LiScAuAl (space group F-43m) | SCAN (remark: doubtful: it includes the strain energy of another functional's geometry) | formation energy from the elements: -0.87 eV/atom
NaK3Cs2I6 (space group Cm) | DFT-PBEsol | formation energy from the elements: -1.60 eV/atom
Sn3Ge5C2 (space group Imm2) | MS-B86bl (remark: doubtful: it includes the strain energy of another functional's geometry) | formation energy from the elements: 0.56 eV/atom
Pd2GaS3 (space group Cm) | r²SCAN-L (remark: doubtful: it includes the strain energy of another functional's geometry) | formation energy from the elements: -0.48 eV/atom
SnPbTi2O6 (space group I4mm) | MACE-MPA-0 (machine-learned potential) | formation energy from the elements: -2.48 eV/atom
CuLaO3 (space group Pbcm) | WC (remark: doubtful: it includes the strain energy of another functional's geometry) | formation energy from the elements: -2.10 eV/atom
CoCeGeH (space group P4/nmm) | DFT-r2SCAN | formation energy from the elements: -0.60 eV/atom
CuAs2Se (space group P3m1), sheet, 1 layer | DFT-r2SCAN (remark: doubtful: it includes the strain energy of another functional's geometry) | formation energy from the elements: 0.01 eV/atom
ZrCu2TeS2 (space group C2/m) | r²SCAN-L (remark: doubtful: it includes the strain energy of another functional's geometry) | formation energy from the elements: -0.84 eV/atom
CoTaGe (space group Pnma) | PET-OMat-S (machine-learned potential) | formation energy from the elements: -0.41 eV/atom
InCuSc (space group P-62m) | DFT-r2SCAN | formation energy from the elements: -0.45 eV/atom
Bi2Ca2Sr2S (space group I4/mmm) | DFT-PBEsol | formation energy from the elements: -1.31 eV/atom